Simulation summary

| Formula | Space group | System | Theory | Result |
|---|---|---|---|---|
| Hf3Si | I4/mmm | neutral Hf vacancy (site 2 of 2), 36-atom cell | DFT-LDA | near-Fermi-level density of states (DOS, window half-width ≈ 0.4 eV) 0.884 states/eV per atom |
| Sc2ZrNi4Si4 | Immm | Ga substituting for Si (6-fold site), 1 in 16 | DFT-LDA | near-Fermi-level density of states (DOS, window half-width ≈ 0.4 eV) 0.552 states/eV per atom |
| ruthenium platinum nickel germanide (Ru3PtNi3Ge4) | No. 156 | O_i^{0} defect, 33-atom cell | DFT-LDA | near-Fermi-level density of states (DOS, window half-width ≈ 0.4 eV) 0.678 states/eV per atom |
| Pt2NiCu5 intermetallic | No. 47 | Cu_Pt^{0} defect, 32-atom cell | r2SCAN+SOC | near-Fermi-level density of states (DOS, window half-width ≈ 0.4 eV) 0.761 states/eV per atom |
| SbGaTe3 | No. 2 | Ga_Te^{0} defect (site 3 of 3), 30-atom cell | rVV10 | near-Fermi-level density of states (DOS, window half-width ≈ 0.4 eV) 0.222 states/eV per atom |
| MgY2Ga2 intermetallic | No. 127 | - | HSE06 hybrid DFT | near-Fermi-level density of states (DOS, window half-width ≈ 0.4 eV) 0.565 states/eV per atom |
| Ti2Ag intermetallic | No. 139 | - | BEEF-vdW | near-Fermi-level density of states (DOS, window half-width ≈ 0.4 eV) 0.875 states/eV per atom |
| iron silicide (Fe5Si) | No. 65 | - | DFT (PBEsol) | near-Fermi-level density of states (DOS, window half-width ≈ 0.4 eV) 0.921 states/eV per atom; spin polarization ratio near the Fermi energy 21.92 %; largest on-site spin moment 2.228 Bohr magnetons |
| corundum-type Ti2O3 | R-3c | Sb substituting for Ti, 1 in 16 | DFT-LDA | near-Fermi-level density of states (DOS, window half-width ≈ 0.4 eV) 0.542 states/eV per atom |
| Ta5W intermetallic | No. 65 | V_Ta^{0} defect (next to 12 Ta and 2 W), 24-atom cell | TM | near-Fermi-level density of states (DOS, window half-width ≈ 0.4 eV) 1.091 states/eV per atom |
| calcium rhodium phosphide (CaRh4P3) | No. 123 | - | AM05 | near-Fermi-level density of states (DOS, window half-width ≈ 0.4 eV) 0.379 states/eV per atom |
| Ta4W3Mo intermetallic | No. 47 | Nb_Ta defect (next to 4 Mo and 4 W), 1 in 16 | r2SCAN meta-GGA | near-Fermi-level density of states (DOS, window half-width ≈ 0.4 eV) 0.764 states/eV per atom |